Computed values

Crystal, Case, Method, Remark, Result
gas-phase reaction NbCl5(AsH3) → NbCl5 + AsH3, -, a collision-limit estimate on CCSD(T)//PBE0-D3(BJ), not checked against measurements, log10 of an upper bound on the high-pressure rate constant in s⁻¹ (200 °C) 12.4
gas-phase reaction In(SiCl3)Cl2 → InCl2 + SiCl3, -, a collision-limit estimate on r2SCAN-D4//PBE0-D3(BJ), not checked against measurements, log10 of an upper bound on the high-pressure rate constant in s⁻¹ (300 °C) -1.0; log10 of an upper bound on the high-pressure rate constant in s⁻¹ (400 °C) 2.0
gas-phase reaction TiCp(OMe)3 → Ti(OMe)3 + Cp, -, a collision-limit estimate on PBE0-D3(BJ), not checked against measurements, log10 of an upper bound on the high-pressure rate constant in s⁻¹ (200 °C) -10.3; log10 of an upper bound on the high-pressure rate constant in s⁻¹ (300 °C) -4.8; log10 of an upper bound on the high-pressure rate constant in s⁻¹ (400 °C) -1.0
gas-phase reaction Cr(CO)5(PH3) → Cr(CO)4(PH3) + CO, -, a collision-limit estimate on ωB97M(2)//PBE0-D3(BJ), not checked against measurements, log10 of an upper bound on the high-pressure rate constant in s⁻¹ (200 °C) -2.5; log10 of an upper bound on the high-pressure rate constant in s⁻¹ (300 °C) 1.2; log10 of an upper bound on the high-pressure rate constant in s⁻¹ (400 °C) 3.8
the gas-phase reaction [Cd(OMe)2]2 → 2 Cd(OMe)2, -, a collision-limit estimate on r2SCAN-D4//PBE0-D3(BJ), not checked against measurements, log10 of an upper bound on the high-pressure rate constant in s⁻¹ (200 °C) 2.5
gas-phase reaction Cu(nacnac)(CNMe) → Cu(nacnac) + CNMe, "CNMe: methyl isocyanide, nacnac: N,N'-dimethyl-2,4-pentanediiminato", a collision-limit estimate on ωB97M(2)//PBE0-D3(BJ), not checked against measurements, log10 of an upper bound on the high-pressure rate constant in s⁻¹ (200 °C) -0.3; log10 of an upper bound on the high-pressure rate constant in s⁻¹ (300 °C) 2.8
gas-phase reaction MoCl5(NiPr2) → MoCl5 + NiPr2, -, a collision-limit estimate on ωB97M-V//PBE0-D3(BJ), "not checked against measurements; unsure, as CCSD(T) disagrees; spin-contaminated; at the collision or kT/h limit", log10 of an upper bound on the high-pressure rate constant in s⁻¹ (300 °C) 13.1
gas-phase reaction Fe(OAc)3 → Fe(OAc)2 + OAc, -, a collision-limit estimate on CCSD(T)//PBE0-D3(BJ), not checked against measurements; the program warned about an electronic state, log10 of an upper bound on the high-pressure rate constant in s⁻¹ (200 °C) -15.5; log10 of an upper bound on the high-pressure rate constant in s⁻¹ (300 °C) -9.4; log10 of an upper bound on the high-pressure rate constant in s⁻¹ (400 °C) -5.1
the gas-phase reaction Ti(OMe)3(SMe) → Ti(OMe)3 + SMe, -, a collision-limit estimate on CCSD(T)//PBE0-D3(BJ), not checked against measurements, log10 of an upper bound on the high-pressure rate constant in s⁻¹ (200 °C) -12.3; log10 of an upper bound on the high-pressure rate constant in s⁻¹ (300 °C) -6.8; log10 of an upper bound on the high-pressure rate constant in s⁻¹ (400 °C) -2.9
gas-phase reaction La(C5Me5)3 → La(C5Me5)2 + C5Me5, -, a collision-limit estimate on PBE0-D3(BJ), not checked against measurements; the functionals disagree widely, log10 of an upper bound on the high-pressure rate constant in s⁻¹ (200 °C) -6.6; log10 of an upper bound on the high-pressure rate constant in s⁻¹ (300 °C) -1.5; log10 of an upper bound on the high-pressure rate constant in s⁻¹ (400 °C) 2.1
gas-phase reaction Mn(SiH3)(CO)5 → Mn(CO)5 + SiH3, -, a collision-limit estimate on ωB97M-V//PBE0-D3(BJ), not checked against measurements, log10 of an upper bound on the high-pressure rate constant in s⁻¹ (200 °C) -10.5; log10 of an upper bound on the high-pressure rate constant in s⁻¹ (300 °C) -5.5; log10 of an upper bound on the high-pressure rate constant in s⁻¹ (400 °C) -1.9
gas-phase reaction Rh(C5Me5)(chd) → Rh(chd) + C5Me5, "chd: 1,3-cyclohexadiene", a collision-limit estimate on PBE0-D3(BJ), not checked against measurements; a structure keeps a stray imaginary mode, log10 of an upper bound on the high-pressure rate constant in s⁻¹ (200 °C) -25.9; log10 of an upper bound on the high-pressure rate constant in s⁻¹ (300 °C) -17.8; log10 of an upper bound on the high-pressure rate constant in s⁻¹ (400 °C) -12.0
gas-phase reaction Co(Me-amd)2 → Co(Me-amd) + Me-amd, "Me-amd: N,N'-dimethylacetamidinato", a collision-limit estimate on ωB97M(2)//PBE0-D3(BJ), not checked against measurements; a ground state's spin is unsure, log10 of an upper bound on the high-pressure rate constant in s⁻¹ (200 °C) -23.0; log10 of an upper bound on the high-pressure rate constant in s⁻¹ (300 °C) -15.4; log10 of an upper bound on the high-pressure rate constant in s⁻¹ (400 °C) -10.1
gas-phase reaction AlMe2(GeH3) → AlMe2 + GeH3, -, a collision-limit estimate on r2SCAN-D4//PBE0-D3(BJ), not checked against measurements, log10 of an upper bound on the high-pressure rate constant in s⁻¹ (200 °C) -12.9; log10 of an upper bound on the high-pressure rate constant in s⁻¹ (300 °C) -7.6; log10 of an upper bound on the high-pressure rate constant in s⁻¹ (400 °C) -3.9
gas-phase reaction ScI2 → ScI + I, -, a collision-limit estimate on CCSD(T)//PBE0-D3(BJ), not checked against measurements; a ground state's spin is unsure; the program warned about an electronic state, log10 of an upper bound on the high-pressure rate constant in s⁻¹ (200 °C) -25.0; log10 of an upper bound on the high-pressure rate constant in s⁻¹ (300 °C) -18.0; log10 of an upper bound on the high-pressure rate constant in s⁻¹ (400 °C) -13.1
gas-phase reaction BCl2(Me-amd) → BCl(Me-amd) + Cl, "Me-amd: N,N'-dimethylacetamidinato", a collision-limit estimate on PBE0-D3(BJ), not checked against measurements, log10 of an upper bound on the high-pressure rate constant in s⁻¹ (200 °C) -29.4
the gas-phase reaction Hf(SiH3)(OMe)3 → Hf(OMe)3 + SiH3, -, a collision-limit estimate on CCSD(T)//PBE0-D3(BJ), not checked against measurements, log10 of an upper bound on the high-pressure rate constant in s⁻¹ (200 °C) -12.0; log10 of an upper bound on the high-pressure rate constant in s⁻¹ (300 °C) -6.6; log10 of an upper bound on the high-pressure rate constant in s⁻¹ (400 °C) -2.9
gas-phase reaction Sc(SiH3)3 → Sc(SiH3)2 + SiH3, -, a collision-limit estimate on ωB97M-V//PBE0-D3(BJ), "not checked against measurements; unsure, as CCSD(T) disagrees", log10 of an upper bound on the high-pressure rate constant in s⁻¹ (200 °C) -4.8; log10 of an upper bound on the high-pressure rate constant in s⁻¹ (300 °C) -0.8; log10 of an upper bound on the high-pressure rate constant in s⁻¹ (400 °C) 1.9
the gas-phase reaction MgCp(NMe2) → MgCp + NMe2, -, a collision-limit estimate on r2SCAN-D4//PBE0-D3(BJ), not checked against measurements, log10 of an upper bound on the high-pressure rate constant in s⁻¹ (200 °C) -9.9; log10 of an upper bound on the high-pressure rate constant in s⁻¹ (300 °C) -5.0; log10 of an upper bound on the high-pressure rate constant in s⁻¹ (400 °C) -1.6
gas-phase reaction HfPhCl3 → HfCl3 + Ph, -, a collision-limit estimate on ωB97M(2)//PBE0-D3(BJ), not checked against measurements, log10 of an upper bound on the high-pressure rate constant in s⁻¹ (200 °C) -22.1
the gas-phase reaction Ti(OMe)3(OSiMe3) → Ti(OMe)3 + OSiMe3, -, a collision-limit estimate on ωB97M(2)//PBE0-D3(BJ), not checked against measurements, log10 of an upper bound on the high-pressure rate constant in s⁻¹ (200 °C) -32.3; log10 of an upper bound on the high-pressure rate constant in s⁻¹ (300 °C) -23.2; log10 of an upper bound on the high-pressure rate constant in s⁻¹ (400 °C) -16.7
the gas-phase reaction [LiMe]2 → 2 LiMe, -, a collision-limit estimate on ωB97M(2)//PBE0-D3(BJ), not checked against measurements, log10 of an upper bound on the high-pressure rate constant in s⁻¹ (200 °C) -4.2; log10 of an upper bound on the high-pressure rate constant in s⁻¹ (300 °C) -0.7; log10 of an upper bound on the high-pressure rate constant in s⁻¹ (400 °C) 1.7
gas-phase reaction PtF6 → PtF5 + F, -, a collision-limit estimate on CCSD(T)//PBE0-D3(BJ), not checked against measurements; spin-orbit coupling is treated only roughly; the program warned about an electronic state, log10 of an upper bound on the high-pressure rate constant in s⁻¹ (200 °C) -1.5; log10 of an upper bound on the high-pressure rate constant in s⁻¹ (300 °C) 2.0; log10 of an upper bound on the high-pressure rate constant in s⁻¹ (400 °C) 4.4
gas-phase reaction Al(SiH3)Cl2 → Al(SiH3)Cl + Cl, -, a collision-limit estimate on ωB97M(2)//PBE0-D3(BJ), not checked against measurements, log10 of an upper bound on the high-pressure rate constant in s⁻¹ (200 °C) -36.6; log10 of an upper bound on the high-pressure rate constant in s⁻¹ (300 °C) -27.2; log10 of an upper bound on the high-pressure rate constant in s⁻¹ (400 °C) -20.6
gas-phase reaction In(SiH3)Cl2 → InCl2 + SiH3, -, a collision-limit estimate on r2SCAN-D4//PBE0-D3(BJ), not checked against measurements, log10 of an upper bound on the high-pressure rate constant in s⁻¹ (200 °C) -8.3; log10 of an upper bound on the high-pressure rate constant in s⁻¹ (300 °C) -3.7; log10 of an upper bound on the high-pressure rate constant in s⁻¹ (400 °C) -0.5
gas-phase reaction InMe2(SiCl3) → InMe2 + SiCl3, -, a collision-limit estimate on ωB97M-V//PBE0-D3(BJ), not checked against measurements, log10 of an upper bound on the high-pressure rate constant in s⁻¹ (200 °C) -11.8; log10 of an upper bound on the high-pressure rate constant in s⁻¹ (300 °C) -6.3; log10 of an upper bound on the high-pressure rate constant in s⁻¹ (400 °C) -2.5
the gas-phase reaction Ti(NH2)(OMe)3 → Ti(OMe)3 + NH2, -, a collision-limit estimate on ωB97M(2)//PBE0-D3(BJ), not checked against measurements, log10 of an upper bound on the high-pressure rate constant in s⁻¹ (200 °C) -18.5; log10 of an upper bound on the high-pressure rate constant in s⁻¹ (300 °C) -12.0; log10 of an upper bound on the high-pressure rate constant in s⁻¹ (400 °C) -7.5
gas-phase reaction LaCp2(OiPr) → LaCp2 + OiPr, -, a collision-limit estimate on ωB97M(2)//PBE0-D3(BJ), not checked against measurements, log10 of an upper bound on the high-pressure rate constant in s⁻¹ (200 °C) -33.8; log10 of an upper bound on the high-pressure rate constant in s⁻¹ (300 °C) -24.5; log10 of an upper bound on the high-pressure rate constant in s⁻¹ (400 °C) -18.0
gas-phase reaction La(OAc)3 → La(OAc)2 + OAc, -, a collision-limit estimate on r2SCAN-D4//PBE0-D3(BJ), not checked against measurements, log10 of an upper bound on the high-pressure rate constant in s⁻¹ (200 °C) -40.0; log10 of an upper bound on the high-pressure rate constant in s⁻¹ (300 °C) -29.6; log10 of an upper bound on the high-pressure rate constant in s⁻¹ (400 °C) -22.2
gas-phase reaction B(SiH3)3 → B(SiH3)2 + SiH3, -, a collision-limit estimate on ωB97M(2)//PBE0-D3(BJ), not checked against measurements, log10 of an upper bound on the high-pressure rate constant in s⁻¹ (200 °C) -19.1; log10 of an upper bound on the high-pressure rate constant in s⁻¹ (300 °C) -12.5; log10 of an upper bound on the high-pressure rate constant in s⁻¹ (400 °C) -7.9
gas-phase reaction AlMe(NMe2)2 → AlMe(NMe2) + NMe2, -, a collision-limit estimate on ωB97M-V//PBE0-D3(BJ), not checked against measurements, log10 of an upper bound on the high-pressure rate constant in s⁻¹ (200 °C) -23.2
gas-phase reaction [InMe2(OAc)]2 → 2 InMe2(OAc), -, a collision-limit estimate on ωB97M(2)//PBE0-D3(BJ), not checked against measurements, log10 of an upper bound on the high-pressure rate constant in s⁻¹ (200 °C) 10.1; log10 of an upper bound on the high-pressure rate constant in s⁻¹ (300 °C) 11.8; log10 of an upper bound on the high-pressure rate constant in s⁻¹ (400 °C) 13.0